Formula & Symmetry & System & Method & Average outward movement of the atoms coordinating the defect site [Å] & Greatest distance moved by any host atom [Å] \\
\hline
VSnS$_4$ & Imma & Sn$_\text{V}^{0}$ center, 36-atom cell & r²SCAN & 0.144 & 0.377 \\
V$_4$CrMn & P4/mmm & Mn$_\text{V}^{0}$ center (next to 1 Cr, 4 Mn and 9 V), 24-atom cell & r²SCAN & -0.015 & 0.029 \\
Rh$_8$Pt$_3$ & C2/m & V$_\text{Rh}^{0}$ center (site 2 of 4), 33-atom cell & r²SCAN & -0.042 & 0.091 \\
Ca$_6$NiAs$_2$ & P-62m & Ni$_\text{As}^{0}$ center, 27-atom cell & r²SCAN & -0.012 & 0.039 \\
Co3Ni7 & C2/m & neutral Ni vacancy (site 4 of 4), 30-atom cell & GGA-PBEsol & -0.026 & 0.047 \\
Al5P2Sb3 & Imm2 & neutral Sb-on-Al antisite (next to 1 P and 3 Sb), 30-atom cell & r²SCAN & 0.250 & 0.415 \\
EuFe$_4$Al$_8$ & I4/mmm & V$_\text{Al}^{0}$ center (10-fold site), 26-atom cell & GGA-PBEsol & -0.040 & 0.190 \\
Hf$_4$VC$_5$ & R-3m & Vac$_\text{Hf}^{0}$ center (site 1 of 2), 30-atom cell & r²SCAN & 0.116 & 0.121 \\